Simulation summary

Calculations on LiAuSe [#70] with r²SCAN+rVV10 yield a formation energy of -0.70 eV per atom.

Calculations on Rb₂TlCuF₆ [#225] with r2SCAN meta-GGA yield a density of 5.37 g/cm³, an energy above competing phases of 55 meV/atom and a cohesive energy of 3.63 eV/atom.

With r²SCAN+D4, we obtain for germanium monoarsenide [#160] a formation energy of 0.07 eV per atom.

Calculations on NaAg₃Bi₂O₆ [#15] with r2SCAN meta-GGA yield an electronic permittivity by r2SCAN of 6.19.

With DFT (PBE), we obtain for TiBF [Cmcm] a volume of 9.6 Å³ per atom.

Calculations on Li₂Hg₂O₂BrCl [#51] with DFT (PBE) yield a density of 5.95 g/cm³ and a cohesive energy of 2.61 eV/atom.

With HSE06 hybrid DFT, we obtain for Cs₃TlF₆ [#14] a computed least direct gap of 5.99 eV.

Calculations on CsYZnF₆ [#74] with r2SCAN meta-GGA yield a formation energy of -3.49 eV per atom.

With r2SCAN meta-GGA, we obtain for SrEuSe₂ [#164] a density of 5.42 g/cm³, an energy above competing phases of 108 meV/atom and a cohesive energy of 4.50 eV/atom.

Calculations on HgZr₅Se₄ [#160] with r2SCAN meta-GGA yield a bulk modulus of 117 GPa.

Calculations on cesium magnesium triiodide [#194] with r²SCAN+rVV10 yield a volume of 40.1 Å³ per atom.

Calculations on Li₃Si [#166] with DFT (PBE) yield a volume of 14.5 Å³ per atom.

With DFT (PBE), we obtain for Ti₅B₆H₆ [#187] a volume of 7.2 Å³ per atom.

Calculations on calcite-type AlBO3 [R-3c] with r2SCAN meta-GGA yield a formation energy of -2.96 eV per atom.

With r2SCAN meta-GGA, we obtain for Sc3Mn3Co10Ni2 [Cm] a volume of 12.9 Å³ per atom.

With r2SCAN meta-GGA, we obtain for KCu₄Te₃S [#166] a volume of 27.6 Å³ per atom.